First-principles data

We ran PBEsol on TaZnPtNi (I-4m2) and found that its N(E) within ~0.2 eV of EF is 0.636 states/eV per atom, its average vF is 3.045 10⁵ m/s, its VRH shear modulus G is 45.14 GPa, its polycrystalline Young's modulus (Hill) is 126.9 GPa, its elastic stiffness c11 is 248.0 GPa and its elastic stiffness c12 is 224.6 GPa.
When Ba2CaSiO5 (P-42m) is calculated with r2SCAN+D4, the highest phonon frequency at q = 0 for the cell used in the calculation is 885.9 1/cm.